compound, space group, theory, result, lab value
CoTeO3, Pnma, r²SCAN+U, B0 100 GPa, -
BaAgSeI, "R-3m, No. 166", r²SCAN+rVV10, mean atoms-in-molecules (AIM) basin volume for Ag 23.4 Å^3; mean atoms-in-molecules (AIM) basin volume for Ba 27.3 Å^3; mean atoms-in-molecules (AIM) basin volume for Se 31.4 Å^3; mean atoms-in-molecules (AIM) basin volume for I 54.4 Å^3, -
C22H27CoO6Ti, "P1, No. 1", r²SCAN+rVV10, average volume per atom 9 Å³/atom, -
NbVNiIr, "Pmmm, No. 47", r2SCAN, average Bader charge of Nb 1.06 e; average Bader charge of V 0.97 e; average Bader charge of Ni -0.51 e; average Bader charge of Ir -1.51 e, -
BaGaPO, "P3m1, No. 156", r2SCAN, theoretical volume deformation potential of the minimum direct band gap -5.29 eV; hydrostatic bulk modulus 66.2 GPa, -
CaGa2Al4, P42/mnm, r2SCAN, mean atoms-in-molecules (AIM) basin volume for Ca 14.4 Å^3; mean atoms-in-molecules (AIM) basin volume for Ga 29.8 Å^3; mean atoms-in-molecules (AIM) basin volume for Al 14.3 Å^3, -
La8Ni2Ir, C2/m, r2SCAN, zz component of the Ni electric-field-gradient tensor in its principal axis system 5.38 ×10²¹ V/m²; nickel electric field gradient (EFG) asymmetry parameter 0.49; magnitude of e²qQ/h at the Ni site 21.1 MHz; highest zero-field quadrupole resonance frequency of the Ni nuclei 11.0 MHz, -
NbSbO4, "Pnna, No. 52", r²SCAN shifted to the HSE06 gap, refractive index along the a axis at 589 nm 2.43; refractive index n along [010] at λ = 589 nm 2.36; index of refraction along c at a wavelength of 589 nm 2.37, "NbSbO4 (stibiocolumbite, Pna21): refractive index 2.44 (at 589 nm, middle principal value), refractive index 2.42 (at 589 nm, least principal value)"